Calculated properties

formula	symmetry	theory	result
La₆GeN₄	Cmcm, #63	r2SCAN meta-GGA	mean Bader basin volume (La) 22.6 Å³; mean Bader basin volume (Ge) 34.2 Å³; mean Bader basin volume (N) 17.0 Å³
Sr₅In₂Sn	I4/mcm, #140	r2SCAN meta-GGA	mean Bader basin volume (Sr) 25.6 Å³; mean Bader basin volume (In) 53.3 Å³; mean Bader basin volume (Sn) 75.9 Å³
C16H19ClO2S	P-1	r2SCAN+rVV10	mean Bader basin volume (C) 9.2 Å³; mean Bader basin volume (H) 6.7 Å³; mean Bader basin volume (O) 16.0 Å³; mean Bader basin volume (S) 16.6 Å³; mean Bader basin volume (Cl) 30.4 Å³
Sr6PtP2N	P21/c	r2SCAN+rVV10	mean Bader basin volume (Sr) 21.5 Å³; mean Bader basin volume (Pt) 44.3 Å³; mean Bader basin volume (P) 44.8 Å³; mean Bader basin volume (N) 22.9 Å³
RbPuO₃(SeO₃)	P1, #1	r2SCAN+U	mean Bader basin volume (Rb) 28.4 Å³; mean Bader basin volume (Pu) 14.3 Å³; mean Bader basin volume (Se) 15.5 Å³; mean Bader basin volume (O) 18.2 Å³
Ti₄MnBi₂	I4/mcm, #140	r2SCAN meta-GGA	mean Bader basin volume (Ti) 12.7 Å³; mean Bader basin volume (Mn) 19.2 Å³; mean Bader basin volume (Bi) 35.0 Å³
Zr₂Ir	I4/mcm, #140	r2SCAN meta-GGA	mean Bader basin volume (Zr) 17.3 Å³; mean Bader basin volume (Ir) 26.4 Å³
LaAuAl₄Si₂	R3̄m, #166	r2SCAN meta-GGA	mean Bader basin volume (La) 23.3 Å³; mean Bader basin volume (Au) 38.7 Å³; mean Bader basin volume (Al) 8.2 Å³; mean Bader basin volume (Si) 34.3 Å³